Calculated properties

1. a single Ru adatom at an A step (with a square microfacet), with Si in every third site of its edge, of Ru(0001): GGA-PBEsol (remark: the same calculation in r2SCAN+rVV10 missed its lab check on barriers; functionals disagree on its spin; the added element's arrangement is assumed) hopping activation energy along the base of the step 1.294 eV, barrier for adatom descent by rolling over the step edge, from the upper-edge site 0.818 eV, excess energy of the hop-down transition state over the terrace-hop transition state 0.154 eV, Ea for step descent by exchange (initial state at the upper step edge) 0.365 eV, Ehrlich–Schwoebel barrier for exchange (step-descent saddle energy minus terrace saddle energy) -0.300 eV